{"formula": "amorphous In-Ga-Zn oxide (In:Ga:Zn = 2:2:1)", "case": "O atom (bonded to 1 Ga and 3 Zn; 3.99 Å from the defect) at interstitial H (charge +1; as a hydroxyl; nearest metals Ga at 2.5 Å, Zn at 2.6 Å, In at 2.8 Å, In at 2.8 Å and In at 3.0 Å)", "xc": "HSE06 on r²SCAN geometries", "remark": "such values missed their lab check; a learned potential made the glass", "quadrupole coupling C_Q of ¹⁷O [MHz]": -2.02}
{"formula": "low-density non-crystalline InGaZnO4 (mass density 5.53 g/cm³)", "case": "O atom (bonded to 1 In and 2 Ga; 3.13 Å from the defect) at an O vacancy holding two H (charge 0; as two H on metals; the missing O was bonded to 3 In and 1 Ga; nearest metals Ga at 1.9 Å, In at 2.3 Å, In at 2.4 Å, In at 2.8 Å and In at 3.6 Å)", "xc": "r2SCAN meta-GGA", "remark": "such values missed their lab check; a learned potential made the glass; includes a lasting rearrangement of the glass", "quadrupole coupling C_Q of ¹⁷O [MHz]": 4.21, "field-gradient asymmetry η": 0.69}
{"formula": "electron-attachment-induced cleavage of vapor-phase CoF(CO)2 into neutral Co(CO)2 and the atomic fluorine anion", "xc": "CCSD(T)//ωB97X-D3(BJ)", "remark": "not checked against measurements", "thermochemical threshold energy at 0 K [eV]": 1.15}
{"formula": "gas-phase dissociation TiCpBr2⁻ → TiCpBr + Br⁻", "xc": "ωB97M-V//ωB97X-D3(BJ)", "remark": "not checked against measurements", "dissociation energy at 0 K [eV]": 2.12}
{"formula": "O vacancy near the amorphous Al2O3/amorphous SiO2 interface", "case": "1.7 Å from interface 1 in a-SiO2, coordinated by 2 Si, EF at the a-Al2O3 VBM, chemical potential referenced to O2 molecules", "xc": "HISS", "remark": "one site in one model; not converged with the cell's size; not checked against measurements", "formation energy (charge +2) [eV]": -1.48}
{"formula": "tetragonal rutile tin(IV) oxide", "case": "substitutional nickel impurity at the tin site (NiSn), N_defect = 1E+20 cm-3, zero defect charge", "xc": "PBEsol (partly with r²SCAN force constants) + T-matrix and Boltzmann transport", "remark": "the same calculation in r2SCAN missed its lab check", "mean phonon-defect scattering rate from the mass change alone (1.5 THz) [ns⁻¹]": 0.23, "mean phonon-defect scattering rate from the mass change alone (2 THz) [ns⁻¹]": 0.82, "mean phonon-defect scattering rate from the mass change alone (3 THz) [ns⁻¹]": 6.5, "mean phonon-defect scattering rate from the mass change alone (4 THz) [ns⁻¹]": 26, "mean phonon-defect scattering rate from the mass change alone (6 THz) [ns⁻¹]": 28, "mean phonon-defect scattering rate from the mass change alone (8 THz) [ns⁻¹]": 51}
{"formula": "nickel monosilicide (NiSi)", "sg": "Pnma, orthorhombic", "case": "Ni excess of 0.2 at.%", "xc": "r²SCAN + dilute-defect thermodynamics", "remark": "this method missed its lab check on diffusion in compounds", "effective activation energy at 300 °C of diffusion by the Si vacancy, formation plus migration (along b) [eV]": 1.49, "effective activation energy at 300 °C of diffusion by the Ni antisite-vacancy pair, formation plus migration (along b) [eV]": 1.27, "effective activation energy at 300 °C of diffusion by the divacancy, formation plus migration (along b) [eV]": 3.29, "effective activation energy at 300 °C of diffusion by the Ni interstitial, formation plus migration (along b) [eV]": 2.51, "effective activation energy at 300 °C of diffusion by the Si interstitial, formation plus migration (along b) [eV]": 4.93}
{"formula": "*SiCl3N(C(CH3)(NCH3))(CH3) → *Me-amd + *SiCl3 on NiSi2(111) (Si-term.)", "case": "Me-amd: N,N'-dimethylacetamidinate", "xc": "harmonic transition-state theory on RPBE//rev-vdW-DF2", "remark": "a lower, chelated state may have been missed; only an estimate, as no saddle converged; the reactant is unbound in this method, so this means little", "log10 of the forward rate constant in s⁻¹ (200 °C)": 1.7, "log10 of the forward rate constant in s⁻¹ (300 °C)": 3.8, "log10 of the forward rate constant in s⁻¹ (400 °C)": 5.2}
{"formula": "amorphous Si3N4 with 4.3 NH2 and 4.3 NH per nm²", "case": "tricarbonyl(trimethylenemethane)ruthenium adsorbed on a full inhibitor layer of hexafluoroacetylacetone (enol) (bound by Hhfac + NH2* → C5HO2F6* + NH3; 1.7 per nm²), 1.16 nm² cell", "xc": "transition-state theory on r²SCAN+rVV10", "remark": "not checked against measurements; one patch of a glass that a learned potential made; the slab has a lower form; with estimated vibrations", "log10 of the rate constant of molecular desorption in s⁻¹ (150 °C)": 12.2}
{"formula": "pristine RuAl (110) facet", "case": "Si atom (bonded to 2 H and 2 N, and to 2 Ru of the surface) of intact adsorbed SiH2(NMe2)2, coverage = 1.00/nm2", "xc": "RPBE ΔSCF on r²SCAN+rVV10 geometries", "remark": "not checked against measurements; at best metastable, as a reacted form is lower", "core-level Si 2p3/2 binding-energy shift (relative to Si bonded to 2 H and 2 N in gaseous SiH2(NMe2)2, after adding the adsorbate-free surface's work function) [eV]": -1.66}
{"formula": "the aqueous equilibrium [Si(C4H5O6)(OH)3] ⇌ [Si(C4H4O6)(OH)3]⁻ + H⁺", "case": "ligand, in any protonation state: L-tartrate", "xc": "ωB97M-V/C-PCM//B3LYP-D4 with no outer waters and a literature proton hydration energy", "remark": "the same calculation in ωB97M-V/SMD missed its lab check", "pKa at 25 °C": 0.4}
{"formula": "NiCuSb2", "sg": "P-3m1", "xc": "GGA-PBEsol", "remark": "not checked against measurements", "ballistic conductance per area (across the (0001) plane) [×10¹⁵ S/m²]": 0.606, "ballistic conductance per area (across the (10-10) plane) [×10¹⁵ S/m²]": 0.729, "ballistic conductance per area (across the (11-20) plane) [×10¹⁵ S/m²]": 0.742, "ballistic conductance per area (across the (10-11) plane) [×10¹⁵ S/m²]": 0.672, "ballistic conductance per area (mean over all planes) [×10¹⁵ S/m²]": 0.682}